compound, space group, method, result
Cs2PbSe2, #72, DFT-r2SCAN, density 4.78 g/cm³; energy above competing phases -17 meV/atom; cohesive energy 2.92 eV/atom
KTa2S4, #25, r2SCAN+rVV10, "spin polarisation of the current, negative for the minority spin 0.0 %; root-mean-square Fermi velocity 3.42 10⁵ m/s; lowest plasma frequency of any direction 0.33 eV; resistivity times mean free path 41.1 10⁻¹⁶ Ω m²; resistivity times mean free path, along the best axis 19.6 10⁻¹⁶ Ω m²; highest plasma frequency of any direction 3.01 eV"